Computed values

compound & space group & system & functional & result \\
\hline
RhNi3Se8 & P-3m1 & - & r2SCAN+D3(BJ) & a 7.163 Å; c 4.953 Å \\
AuHf₄Pt₃ & #6 & nickel-on-gold substitution, 1 in 4 & r2SCAN & a 5.436 Å; b-axis lattice constant 4.353 Å; c 6.332 Å; average distance from the dopant site to its 11 nearest neighbors 2.858 Å; change in average atomic volume -1.200 % \\
Ag₅Cu₄ & #146 & gold-on-silver substitution (site 1 of 3), 5% Au & r2SCAN & a 4.821 Å; c 19.93 Å; average distance from the dopant site to its 12 nearest neighbors 2.776 Å; change in average atomic volume 0.108 % \\
rock-salt ScSe & Fm-3m & Re substituting for Sc, 1 in 16 & r2SCAN & a 5.494 Å; average distance from the dopant site to its 6 nearest neighbors 2.570 Å; change in average atomic volume 1.778 % \\
Ni₂Si₆Ti & #164 & - & r2SCAN & a 3.698 Å; c 10.70 Å; volumetric mass density 4.376 g/cm^3; average nearest-neighbor distance 2.341 Å; separation of the closest pair of atoms 2.281 Å \\
Cr₃Ir & #223 & titanium-on-iridium substitution, 1 in 8 & r2SCAN & a 4.615 Å; average distance from the dopant site to its 12 nearest neighbors 2.583 Å; change in average atomic volume 0.275 % \\
Al₅Rh₂ & #194 & silver-on-rhodium substitution (9-fold site), 1 in 8 & r2SCAN & a 7.973 Å; c 7.797 Å; average distance from the dopant site to its 9 nearest neighbors 2.584 Å; change in average atomic volume 1.381 % \\
TiAl3-type InPd₃ & - & tin-on-indium substitution, 1 in 8 & r2SCAN & a 4.125 Å; c 7.517 Å; average distance from the dopant site to its 12 nearest neighbors 2.829 Å; change in average atomic volume 0.011 % \\